First-principles data

With DFT (PBE), we obtain for orthorhombic Sr2GaPb in No. 38 a volumetric mass density of 5.43 g/cm3, a decomposition energy (negative if stable) of 36 meV per atom, an atomisation energy per atom of 2.69 eV atom⁻¹ and a DOS(E_F) of 0.37 per eV per atom.

With optB86b-vdW, we obtain for tetragonal HfH2Br2 in No. 115 a volumetric mass density of 6.22 g/cm3.

Calculations on monoclinic Si3P2 in No. 12 with DFT (r2SCAN) yield a volumetric mass density of 2.30 g/cm3 and an atomisation energy per atom of 4.26 eV atom⁻¹.

Calculations on cubic Rh3H8 in No. 221 with DFT (PBEsol) yield a volumetric mass density of 7.28 g/cm3 and a DOS(E_F) of 0.29 per eV per atom.

Calculations on SrGa2Br5F in P212121 with DFT (r2SCAN) yield a volumetric mass density of 3.89 g/cm3, a decomposition energy (negative if stable) of 53 meV per atom and an atomisation energy per atom of 3.33 eV atom⁻¹.

As measured, BaBr2 (C23, Pnma) has a density of 4.781 g/cm³. As measured, BaBr2 (Pnma) has a cohesive energy of 275.8 kcal/mol. Calculations on hexagonal barium bromide with r2SCAN+rVV10 yield a volumetric mass density of 4.92 g/cm3, a decomposition energy (negative if stable) of -832 meV per atom and an atomisation energy per atom of 4.28 eV atom⁻¹.

Calculations on TaBeB in P63/mmc with DFT (r2SCAN) yield a volumetric mass density of 11.26 g/cm3, a decomposition energy (negative if stable) of 18 meV per atom, an atomisation energy per atom of 6.69 eV atom⁻¹ and a DOS(E_F) of 0.08 per eV per atom.

With r2SCAN+rVV10, we obtain for monoclinic Cd2Sb3I in No. 15 a volumetric mass density of 6.02 g/cm3, a decomposition energy (negative if stable) of -5 meV per atom and an atomisation energy per atom of 2.31 eV atom⁻¹.

With r2SCAN+rVV10, we obtain for hexagonal NaBaLaI3Br3 in No. 174 a volumetric mass density of 5.13 g/cm3 and a decomposition energy (negative if stable) of 20 meV per atom.

With DFT (r2SCAN), we obtain for tetragonal CaBi2O4 in No. 139 a volumetric mass density of 7.19 g/cm3, a decomposition energy (negative if stable) of 55 meV per atom and an atomisation energy per atom of 4.39 eV atom⁻¹.

Measurements on ZrBr2 (phase not stated) find a density of 5 g/cm³. Calculations on hexagonal zirconium dibromide (ZrBr2) in No. 194 with r2SCAN+rVV10 yield a volumetric mass density of 5.59 g/cm3, a decomposition energy (negative if stable) of -64 meV per atom and an atomisation energy per atom of 4.50 eV atom⁻¹.

Calculations on rhombohedral Ra2SbI in No. 166 with r2SCAN+rVV10 yield a volumetric mass density of 5.91 g/cm3 and an atomisation energy per atom of 3.45 eV atom⁻¹.